Simulation summary

compound & case & theory & result \\
\hline
wurtzite zinc(II) oxide & (Mg$_{Zn}$ + Al$_{Zn}$) complex, charge state +1, Cs symmetry & PBEsol at r2SCAN's lattice & average Al–O bond length over 4 bonds to the defect Al 1.802 angstrom; average Mg–O bond length over 4 bonds to the defect Mg 1.977 angstrom \\
C-type yttrium(III) oxide & (F$_{O}$ + Al$_{Y}$) complex, charge state +1, C1 symmetry & HSE06 at r2SCAN's lattice & average Al–O bond length over 4 bonds to the defect Al 1.865 angstrom; average F–Y bond length over 3 bonds to the defect F 2.286 angstrom \\